crystal  symmetry  functional  net spin moment [μB/atom]
NaHfIr$_4$AlSi$_2$  P4/mmm, No. 123  r2SCAN  0.00